DFT results

[r2SCAN+rVV10] Hf0.75Zr0.25O2 with the monoclinic P21/c structure, Ca acceptors on 6.25% of the cation sublattice, O-site vacancies (3.12%) providing charge compensation, fully relaxed Hf23Zr7Ca2O62 supercell, one special quasi-random structure: effective coordination number of Ca = 5.8, mean bond length of Ca = 2.275 Å, effective coordination number of Hf = 6.6, mean bond length of Hf = 2.124 Å, effective coordination number of Zr = 6.4, mean bond length of Zr = 2.125 Å
[r2SCAN+rVV10] HfO2 + 6.25 at.% Ca (cation basis), orthorhombic Pbca, antipolar, with 3.12% of O sites empty to balance the dopant charge, epitaxial constraint: polar phase (111), biaxial strain 0%, orientation of lowest energy for this phase, 1 SQS, Hf30Ca2O62: effective coordination number of Ca = 5.8, mean bond length of Ca = 2.310 Å, effective coordination number of Hf = 6.6, mean bond length of Hf = 2.128 Å, effective coordination number of O = 3.4, mean bond length of O = 2.132 Å